Computed values

Crystal; Symmetry; Method; Computed E_gap [eV]
Pt3Al5Si; P4/nmm, #129; DFT-r2SCAN; 0.00
LiBeB2N3; Cm, #8; DD-r²SCANH; 5.16